Calculated properties

r²SCAN run on BFeIr [Fdd2], (100) surface, 8.4 Å thick film finished: N(E) within ~0.2 eV of E_F = 0.520 states/eV per atom, spin polarisation of the electronic states near the Fermi level = -30.94 %, largest on-site spin moment = 3.129 μB
GGA-PBEsol run on Al4BaO7 [Pmn21] finished: G_VRH = 34.96 GPa, VRH-averaged elastic modulus E = 80.13 GPa, median energy of optical transitions = 10.72 eV, ν_VRH = 0.146
r²SCAN+D3(BJ)-ATM run on ZnGaAlSe3Te [P1], As substituting for Te, 1 in 5 finished: net μ_spin per cell = 1 μB, largest on-site spin moment = 0.421 μB
r²SCAN+SOC run on As4In7Sb3 [R3], mercury on the indium site (site 2 of 3), with 14.3% mercury finished: theoretical E_gap (HOMO-LUMO) = 0.000 eV
GW (G₀W₀@PBEsol) run on KRhSe2 [P-3m1], (10-10) surface, 9.9 Å thick film finished: theoretical bandgap = 1.07 eV
r²SCAN run on Br4Cl4Li3Mn2Na [Pm] (remark: doubtful) finished: CBM effective mass = 1.86 m₀
N12 run on Mo4S5Te3 [Pm], neutral Mo-on-Te antisite (site 1 of 3), 24-atom cell finished: net μ_spin per cell = 1.995 μB, largest on-site spin moment = 1.410 μB
optB86b-vdW run on Cd4Hg2S5Se [P3m1], neutral Ne interstitial, 36-atom cell, from the pure elements (remark: doubtful: it includes the strain energy of another functional's geometry) finished: formation energy = 0.60 eV
GGA-PBEsol run on Fe5Co [P2/m] finished: volume = 11.0 Å3/atom
r²SCAN+D3(BJ) run on GaIn7Se8 [P3m1], neutral gallium self-interstitial, supercell of 48 atoms finished: largest displacement of a host atom = 0.347 Å
HISS run on As6BGa3In2 [Pmm2], neutral gallium on the indium site (site 1 of 2), supercell of 24 atoms finished: theoretical width of the largest electronic gap close to E_F = 1.099 eV, theoretical E_gap (HOMO-LUMO) = 1.099 eV
HSE run on Hf5Zn [Cmmm], (010) surface, 6.5 Å thick film finished: theoretical bandgap = 0.00 eV
GGA-PBEsol run on DyGa4Ti2 [I4/mmm], neutral titanium-site vacancy, supercell of 28 atoms finished: N(E) within ~0.4 eV of E_F = 1.458 states/eV per atom, spin polarisation of the electronic states near the Fermi level = -42.75 %, largest on-site spin moment = 4.739 μB
HSE12s run on Co2Ge2PdPt [P4mm] finished: N(E) within ~0.4 eV of E_F = 0.290 states/eV per atom, spin polarisation of the electronic states near the Fermi level = -11.92 %, largest on-site spin moment = 1.824 μB
r²SCAN run on Co3CuGe4Y2 [P-4m2], neutral cobalt-site vacancy (5-fold site), supercell of 30 atoms finished: N(E) within ~0.4 eV of E_F = 0.570 states/eV per atom, spin polarisation of the electronic states near the Fermi level = -6.41 %, largest on-site spin moment = 1.530 μB
GGA-PBEsol run on Sr2Ga3Al [P-6m2], Si substituting for Ga (site 2 of 3), 1 in 12 (remark: doubtful) finished: substitutional energy = -0.23 eV